Computed values

- ZrTiN<sub>2</sub>Cl<sub>2</sub> (P2<sub>1</sub>/m, No. 11): DD-r²SCANH with spin-orbit coupling E<sub>g</sub>^dir − E<sub>g</sub> (DD-r2SCANH) 0.00 eV
- Cr<sub>3</sub>SeCl<sub>7</sub> (P3m1, No. 156), u: 7.0, double counting: following, kelvin: 600: PBEsol+DMFT at 600 K with U = 7 eV and no U on the anions, paramagnetic DMFT-calculated electronic gap of the paramagnet 1.4 eV, largest long-lived local moment along one axis in paramagnetic DMFT 3.1 Bohr magnetons, highest DMFT-calculated instantaneous local moment along the quantization axis 3.30 Bohr magnetons
- cesium molybdenum fluoride (CsMoF<sub>3</sub>) (P4/mmm, No. 123): r²SCAN+U calculated direct gap E<sub>g</sub>^dir 2.86 eV
- europium magnesium arsenide (EuMg<sub>2</sub>As<sub>2</sub>) (P-3m1, No. 164): GGA-PBE net magnetic moment μ 1.40 Bohr magnetons per atom
- iron vanadium molybdenum oxide (FeVMoO<sub>7</sub>) (P-1, No. 2): GGA-PBE volumetric mass density 3.53 g cm⁻³, signed distance to the hull of all other phases (positive above) -17 meV/atom, energy of cohesion 5.76 eV/atom
- rubidium thallium lutetium fluoride (Rb<sub>2</sub>TlLuF<sub>6</sub>) (P-1, No. 2): HSE06 hybrid DFT enthalpy of formation -3.17 eV/atom
- manganese iron phosphide (MnFeP<sub>4</sub>) (P2<sub>1</sub>2<sub>1</sub>2, No. 18): GGA-PBE net magnetic moment μ 0.17 Bohr magnetons per atom
- Hf<sub>3</sub>Tl intermetallic (R3m, No. 160): r2SCAN meta-GGA cell volume per atom 22.7 Å³ per atom
- manganese tungsten nitride (MnWN<sub>2</sub>) (Pbcm, No. 57): HSE06 hybrid DFT calculated direct gap E<sub>g</sub>^dir 1.48 eV
- holmium gallium oxide (HoGaO<sub>3</sub>) (Cmcm, No. 63): r2SCAN meta-GGA enthalpy of formation -2.95 eV/atom
- MoTeSe (P-6m2, No. 187), gap: HSE06, wavelength: 589, thickness: 500: r²SCAN+rVV10 with independent particles and HSE06's gap, at long wavelengths index of refraction n(λ → ∞) at the independent-particle level 3.85, long-wavelength birefringence in the independent-particle approximation 0.818
- Sr<sub>2</sub>MgO<sub>2</sub>Br<sub>2</sub> (I4/mmm, No. 139): r²SCAN+rVV10 net magnetic moment μ 0.00 Bohr magnetons per atom
- CoGa2 (P4/mmm): r2SCAN meta-GGA calculated electronic band gap 0.00 eV
- mercury gold sulfide (Hg<sub>3</sub>Au<sub>2</sub>S<sub>4</sub>) (Ccce, No. 68): r²SCAN+rVV10 volumetric mass density 8.27 g cm⁻³, energy of cohesion 2.60 eV/atom
- cesium gold selenide (CsAu<sub>3</sub>Se<sub>2</sub>) (P-3m1, No. 164): GGA-PBEsol net magnetic moment μ 0.00 Bohr magnetons per atom
- LiMnOF<sub>2</sub> (Cc, No. 9): r2SCAN meta-GGA cell volume per atom 10.1 Å³ per atom